* W3MoS4Te3Se in Pm: LDA (remark: doubtful: it includes the strain energy of another functional's geometry) mixing enthalpy with respect to Pm W3MoS4Se4 and Pm W3MoS4Te4 -8.069 meV atom⁻¹